Calculated properties

| crystal | symmetry | case | theory | remark | result |
|---|---|---|---|---|---|
| fluorite calcium difluoride | - | Mg at the Ca position | hybrid DFT (HSE06) | the carriers may be the host's own; a charge may not be stable; the host's gap may be too narrow | transition level above valence band (0/-2) 9.24 eV; transition level below conduction band (0/-2) 0.20 eV |
| gaseous GeH2(OMe2)⁺ | - | doublet, cation of: (dimethyl ether)dihydridogermanium | ωB97X-D3(BJ) | - | Hirshfeld charge on the Ge atom 0.51 e; Hirshfeld charge on each lone H on the central Ge 0.00 e; Hirshfeld charge on the dimethyl ether ligand 0.49 e; Hirshfeld spin population on the Ge atom 0.76; Hirshfeld spin population on each lone H on the central Ge 0.08; Hirshfeld spin population on the dimethyl ether ligand 0.07 |
| BuOH adsorbed on amorphous Si3N4 with 4.3 NH2 and 4.3 NH per nm² | - | molecularly adsorbed at 0.86 per nm² | r2SCAN+rVV10 | one small patch, and a learned potential made the glass; the surface is metastable, as it has a lower form | net Bader charge on the adsorbate -0.05 e; vacuum level shift on adsorption 0.09 eV |
| W(110) (clean surface) | - | reaction pyrrole → C4H4N* + H* (by C-H scission), 1.13 nm² periodic slab, gas held at 10 Pa | transition-state theory on optB88-vdW//r2SCAN+rVV10 | r2SCAN+rVV10 missed its lab check on sticking probabilities; assumes that the H is carried off | log10 of the net rate per site in s⁻¹, ignoring competing reactions (150 °C) 4.0; log10 of the net rate per site in s⁻¹, ignoring competing reactions (250 °C) 4.4; log10 of the net rate per site in s⁻¹, ignoring competing reactions (350 °C) 4.4; log10 of the net rate per site in s⁻¹, ignoring competing reactions (450 °C) 4.4 |
| Al2Y | Fd-3m | r2SCAN structure | LAK | - | product ρλ of resistivity and mean free path (constant mean free path) 18.1 ×10⁻¹⁶ Ω m² |
| amorphous InGaZnO4 of low density (5.24 g/cm³) | - | In atom (bonded to 5 O; 3.57 Å from the defect) at an O vacancy holding one H (charge +1; as H on metal; the missing O was bonded to 2 In and 2 Zn; nearest metals In at 2.2 Å, Zn at 2.3 Å, Zn at 3.2 Å, In at 3.3 Å and Ga at 3.5 Å) | DFT (r2SCAN) | not checked against measurements; a learned potential made the glass; includes a lasting rearrangement of the glass; without the cell's charged background, about 0.2 eV higher per unit of positive charge; with the core hole its sign may differ | initial-state In 1s binding-energy shift (relative to its element's mean in the defect-free film) 0.03 eV; initial-state In 1s binding-energy shift (relative to the same atom without the defect) 0.19 eV |
| amorphous SiO2 surface with Si-CH3 species at an areal density of 4.1 nm⁻² | - | O atom (in C3H6O2; bonded to H and C; donating an H bond to O) of reacted EtCOOH (turned into C4H9O2 (with CH3 from the slab, on Si)), adsorbate coverage of 0.69 per nm² | r2SCAN+rVV10 | one small patch, and a learned potential made the glass; other products may be lower | bond length O-H 0.97 Å; bond length O-C 1.41 Å; hydrogen-bond length from H to its acceptor (donated to O) 2.21 Å; height above the adsorbate-free surface's top heavy atom 1.4 Å |
| vacancy of S in free-standing monolayer MoS2 (2H) under 2% biaxial compression | - | - | r2SCAN+rVV10+SOC | such values missed their lab check | transition level above valence band (0/-1) 1.59 eV; transition level below conduction band (0/-1) 0.33 eV; transition level relative to the vacuum level (0/-1) -4.44 eV |
| [Ru(C5H8NO2)(H2O)4]²⁺ in aqueous solution | - | octahedral, doublet, ligand bound by 1 amine N and 1 carboxyl O; ligand, in any protonation state: L-prolinate | B3LYP-D4/C-PCM with no outer waters | - | highest harmonic wavenumber 3796 cm-1 |
| polar o-HfO2 with 3.12% of the cations replaced by Te | - | σ = 0, single SQS configuration, Hf31TeO64 | DFT (r2SCAN) | - | mean static permittivity (at fixed strain) 22.5; static permittivity along the long axis a (at fixed strain) 20.5; static permittivity along b (at fixed strain) 24.4; static permittivity along the polar axis c (at fixed strain) 22.4 |
| Cu_Al substitutional defect in the Σ11(113)[1-10] STGB of AuCu3-type Al3Sc | - | solute coverage of one atom per 1.11 nm² | DFT (PBEsol) | not checked against measurements | segregation energy from a substitutional site in bulk Al3Sc (negative if bound) (most stable site) 0.12 eV |
| monoclinic HfO2 | P21/c | As on Hf's site, charge 0, spin 1/2, about C1 symmetry, nucleus: O with 1 As at 1.80 Å and 2 Hf at 2.16 to 2.21 Å, 1.8 Å from the atom with the most spin | r2SCAN on HSE06 geometries | this charge is never the stable one | quadrupole coupling eQVzz/h of ¹⁷O -6.97 MHz; net spin on the atom (in its Voronoi cell) 0.093 electrons |
| gaseous TaCl5(AsH3) | - | name: (arsine)pentachlorotantalum | B2GP-PLYP-D3(BJ)//ωB97X-D3(BJ) | not checked against measurements | vertical ionization energy 10.31 eV; vertical electron affinity 1.98 eV; adiabatic electron affinity 2.30 eV; anion vertical detachment energy 2.61 eV |
| isolated neutral In–Hg atom pair | - | pair energy minus the sum of the isolated-atom energies, lowest state found | scalar-relativistic Hartree-Fock | not checked against measurements | interaction energy (2.6 Å apart) 0.658 eV; interaction energy (2.8 Å apart) 0.331 eV |
| near-interface oxygen vacancy at SiO2/4H-SiC(11-20) | - | site in the amorphous SiO2 film, 3.0 Å off interface 2, CN = 2 (Si) | DFT (r2SCAN) | one site in one model; shallow levels aren't counted | stable charge across the gap of 4H-SiC 0.00 e |
| C54 TiSi2 with Cl substituted on Ti sites at the (113) twin boundary | - | Ti-site substitution at a distance of 0.2 Å from the boundary plane, 0.72 nm² per solute atom, lattice parameters ordered a < b < c | DFT (r2SCAN) | not checked against measurements; the solute relaxes over 1 Å off that site | segregation energy from a substitutional site in bulk TiSi2 (negative if bound) -1.96 eV |
| Ru(C2H5)Cp(CO) adsorbed on Ru(10-15) | - | - | rev-vdW-DF2 | - | Ru-H bond length within the adsorbate 1.95 Å; C-O bond length within the adsorbate 1.20 Å |
| RuCpEt(CO)2 adsorbed on bare Co(0001) | - | molecularly adsorbed at 0.68 per nm² | vdW-DF2 | the same calculation in r2SCAN+rVV10 missed its lab check | adsorption energy (negative if bound) -0.51 eV |
| gas-phase reaction NiCl2(C2H4) → NiCl2 + C2H4 | - | - | PBE0-D3(BJ) | this method missed its lab check | bond dissociation enthalpy at 298 K 61.1 kJ/mol; reaction entropy at 298 K and 1 bar 124 J/(mol K) |
| gas-phase oxidative addition of CH3OH to Ru(tmm)(CO)2 to give RuH(CH3O)(tmm)(CO)2 | - | tmm: trimethylenemethane | ωB97M-V//ωB97X-D3(BJ) | - | Eckart tunneling factor at the highest transition state (100 °C) 1.5; Eckart tunneling factor at the highest transition state (200 °C) 1.3; Eckart tunneling factor at the highest transition state (300 °C) 1.2; Eckart tunneling factor at the highest transition state (400 °C) 1.1 |
| surface reaction TiF4(ads) + H(ads) → TiF3(ads) + HF(ads) on N/Ti-terminated TiN(100) | - | - | harmonic transition-state theory on RPBE//rev-vdW-DF2 | freeing the products takes more than this barrier; a reactant or product has no intact minimum | log10 of the forward rate constant in s⁻¹ (200 °C, per site at unit coverages) -8.1; log10 of the forward rate constant in s⁻¹ (300 °C, per site at unit coverages) -4.3; log10 of the forward rate constant in s⁻¹ (400 °C, per site at unit coverages) -1.7 |
| dissociation of gaseous Ir(CO)(N2)⁻ into Ir(CO)⁻ and N2 | - | - | ωB97M-V//ωB97X-D3(BJ) | not checked against measurements; unsure, as CCSD(T) disagrees; includes a large, rough spin-orbit shift | dissociation energy at 0 K 1.24 eV |
| gas-phase reaction WO2HBr → WO2 + HBr | - | - | ωB97M(2)//PBE0-D3(BJ) | not checked against measurements | reaction enthalpy at 298 K 379.3 kJ/mol |
| the aqueous cleavage of the Si-N bond of Si(NH2)3-NHSiH3 (a cluster model of silicon nitride) by HF2⁻ | - | 3 further explicit waters, etchant at 1 mol/L, associative path | ωB97M-V/SMD//B3LYP-D4 | this method missed its lab check | Gibbs energy of the fourth transition state relative to the separated reactants (Si-N breaks, 25 °C) 12.2 kJ/mol; Gibbs energy of the product complex relative to the separated reactants (25 °C) -29.1 kJ/mol |
| 4H-SiC | P63mc | vacancy of C, in its lowest form at each charge | hybrid DFT (HSE06) | not checked against measurements | transition level above the valence band top at a hydrostatic volume change of -1.5% (+2/+1) 1.675 eV; transition level above the valence band top at a hydrostatic volume change of +1.5% (+2/+1) 1.718 eV; transition level above the valence band top at +2% biaxial strain in the (001) plane (+2/+1) 1.628 eV; transition level above the valence band top at -1% strain under uniaxial stress along [100] in the most favourable orientation (+2/+1) 1.561 eV; transition level above the valence band top at +1% strain under uniaxial stress along [100] in the most favourable orientation (+2/+1) 1.644 eV |
| a-HfO2/a-In3GaZn2O8 stack | - | In atom (bonded to 5 O at 2.06 to 2.25 Å; 4.7 Å into the amorphous In3GaZn2O8 from the interface) in a stack | PBEsol ΔSCF on HSE06 geometries | atoms' shifts narrowly missed their lab check; one small model of the interface | core-level In 3d binding-energy shift (relative to the mean line inside the amorphous In3GaZn2O8) 0.29 eV; initial-state part of the In 3d shift (relative to the mean line inside the amorphous In3GaZn2O8) 0.30 eV; final-state (screening) part of the In 3d shift (relative to the mean line inside the amorphous In3GaZn2O8) -0.01 eV |
| SiO2 on the (001) surface of relaxed Si0.5Ge0.5 | - | Si atom (bonded to 1 O at 1.68 Å and 3 Si at 2.33 to 2.44 Å; 0.8 Å into the Si0.5Ge0.5 from the interface) in a stack | PBEsol ΔSCF on HSE06 geometries | atoms' shifts narrowly missed their lab check; one small model of the interface; the alloy is an ordered stand-in; the frozen core made Si's shifts 12% too large in test molecules | core-level Si 2p binding-energy shift (relative to the mean line inside the Si0.5Ge0.5) 0.60 eV; initial-state part of the Si 2p shift (relative to the mean line inside the Si0.5Ge0.5) 0.29 eV; final-state (screening) part of the Si 2p shift (relative to the mean line inside the Si0.5Ge0.5) 0.31 eV |
| tetragonal LiGe | #88 | crystal structure from r2SCAN | DFT (PBEsol) | - | product ρλ of resistivity and mean free path (constant mean free path, along a) 72.8 ×10⁻¹⁶ Ω m²; product ρλ of resistivity and mean free path (constant mean free path, along c) 76.9 ×10⁻¹⁶ Ω m²; product ρλ of resistivity and mean free path (constant mean free path, from the conductivity's mean over directions) 74.1 ×10⁻¹⁶ Ω m² |
| polar orthorhombic (Pca21) ZrO2 with Pb on 6.25% of the cation sites and compensating vacancies on 3.12% of the O sites | - | σ = 0, single SQS configuration, Zr30Pb2O62 | hybrid DFT (HSE06) | not checked against measurements | calculated band gap (counting any defect levels) 3.97 eV |
| WF3Cl⁻ formation by electron attachment to gas-phase WF4Cl with loss of a neutral fluorine atom | - | - | CCSD(T)//ωB97X-D3(BJ) | not checked against measurements | thermochemical threshold energy at 0 K 2.35 eV |
| gaseous W(vinyl)Cl5 | - | name: pentachloro(vinyl)tungsten | ωB97M-V without VV10//ωB97X-D3(BJ) | - | dipole moment 2.12 D |
| aqueous-phase ligand exchange equilibrium [Cr(NH3)4(H2O)2]³⁺ + NH3 ⇄ [Cr(NH3)5(H2O)]³⁺ + H2O | - | - | ωB97M-V/C-PCM//B3LYP-D4 with no outer waters | the same calculation in ωB97M-V/SMD missed its lab check | log10 of the binding constant at 25 °C 7.1 |